Computed values

CsPt<sub>2</sub>Se<sub>3</sub> in R-3m, no. 166 by HSE06@PBE → calculated bandgap energy 1.76 eV
LaYAl<sub>2</sub>O<sub>6</sub> in P4/mmm, no. 123, at 1.5 GPa by PBE0@PBE → calculated bandgap energy 5.61 eV